Task: estimate the r²SCAN result for lonsdaleite elemental silicon (+1% axial strain along [0001] at fixed cross-section).
Answer: lowest optical phonon at the zone centre (negative if imaginary) 113.7 cm⁻¹

Q: What does PET-OMat-S (machine-learned potential) give for rhombohedral V₃Fe₅ in R32, #155?
A: The bulk modulus is 168 GPa.

Task: estimate the HSE result for MgLaAg2Al in I-4m2.
Answer: calculated band gap 0.0 eV

Task: estimate the EAM (force field) result for trigonal AgCu₃Pt₂ in P3m1, #156.
Answer: lowest optical phonon at the zone centre (negative if imaginary) 32.88 cm⁻¹

Q: What does LDA give for cubic Cr₂Co in Fd3̄m, #227 (biaxially strained by -1% in the (111) plane)?
A: The energy relative to the unstrained cell is 2.985 meV/atom and the mean in-plane stress, positive in tension is -4.245 GPa.

Task: estimate the r²SCAN result for tetragonal ScMnAsO in P4/nmm, #129 ((001) in-plane biaxial strain of +1%, no out-of-plane cell relaxation).
Answer: lowest optical phonon at the zone centre (negative if imaginary) 31.77 cm⁻¹

Q: What does LDA+SOC give for MgSiPAs in I212121?
A: The hole mass (harmonic mean over directions) is 0.274 m_e.

Task: estimate the GGA-PBEsol result for tetragonal Ba₂SH₂ in I4/mmm, #139.
Answer: static dielectric constant 14

Q: What does evGW0@r2SCAN give for orthorhombic HfSn₂GeO₈ in Cmm2, #35?
A: The calculated smallest direct gap is 4.108 eV.

Task: estimate the r²SCAN result for cubic ordered Mg₀.₅Zn₀.₅InF₃ in Fm3̄m, #225.
Answer: volume 14 Å³/atom

Q: What does GGA-PBEsol give for 3R-silver indium oxide (-1% [112̄0] uniaxial strain)?
A: The lowest optical phonon at the zone centre (negative if imaginary) is 82.25 cm⁻¹.

Task: estimate the GGA-PBEsol result for tetragonal CsPb₂F₅ in I4/mmm, #139 (+0.8% [100] uniaxial strain).
Answer: volume 19 Å³/atom

Q: What does WC give for monoclinic Ba₂SrCdS₄ in P2/m, #10?
A: The calculated band gap is 1.7 eV.

Task: estimate the HSE result for orthorhombic SrLaNaSSe₂ in Cmcm, #63 (at the lattice parameters of SrLaAgSSe₂) (remark: without LO-TO splitting).
Answer: highest zone-center phonon frequency 309 cm-1

Q: What does r²SCAN give for RbTlS in R3m (remark: without LO-TO splitting)?
A: The highest zone-center phonon frequency is 207 cm-1.

Task: estimate the MACE-MPA-0 (machine-learned potential) result for orthorhombic TaCuAl in Imma, #74.
Answer: volume 14 Å³/atom